Formula; System; Theory; Remark; Log10 of the uptake rate on oxidised Cu over that on SiO2 (250 °C); Log10 of the uptake rate on oxidised Cu over that on SiO2 (400 °C); Log10 of the uptake rate on oxidised Cu over that on SiO2 (550 °C)
(100)-oriented Cu2O carrying 5.6 OH/nm² in bridge sites (simulating copper's native oxide) relative to an amorphous SiO2 substrate carrying 4.1 OH/nm²; "initial uptake of MoCl5 after the inhibitor butylphosphonic acid (100 Pa; a full layer wherever it stays), at 10 Pa precursor"; transition-state theory on optB88-vdW//r2SCAN+rVV10 (no better than guessing on published processes); "r2SCAN+rVV10 missed its lab check on sticking probabilities; first steps on ideal surfaces, not a film's selectivity; one patch of a glass that a learned potential made; the slab has a lower form; this approach missed its lab check on selectivity; uptake on SiO2 is rough; uptake on oxidised Cu may be too low"; -42.6; -32.9; -26.7